Computed values

At the ensemble Monte Carlo (on r2SCAN's valleys corrected by HSE06) level, 4H-silicon carbide (#186) (bands: hse06, direction: fastest, kelvin: 300, field: 100, length: 50) shows a peak electron drift velocity of 2.05 10⁷ cm/s, a field required for 90% of maximum electron velocity of 200 kV/cm, a percentage fall in electron velocity from its maximum on doubling the field of 11 %, a drift velocity of electrons in an electric field of 100 kV/cm of 1.61 10⁷ cm/s, an average electron energy at 100 kV/cm of 0.097 eV and an electron v_avg from x = 0 to 50 nm under an applied field of 100 kV/cm of 1.53 10⁷ cm/s.